Q: What does LC-ωPBE-D3(BJ)/SMD//B3LYP-D4 give for the aqueous cleavage of the Si-O bond of SiH2(OH)-OSiH3 (a cluster model of hydrogen silsesquioxane) by H3PO4 (3 further explicit waters, etchant at 1 mol/L, associative path) (remark: this method missed its lab check)?
A: The activation free energy at 25 °C (largest rise from the reactants or any earlier minimum) is 66.2 kJ/mol and the log10(k_Eyring/s⁻¹) per bond at 25 °C with 1 mol/L etchant is 1.2.

Q: What does r²SCAN+rVV10//rev-vdW-DF2 give for CNH2* on TiSi2(131) (C54 phase, Si/Ti termination, cell with a < b < c) (remark: the same calculation in rev-vdW-DF2 missed its lab check)?
A: The reaction energy to form it from the gases CH4, NH3 and H2 is 0.98 eV.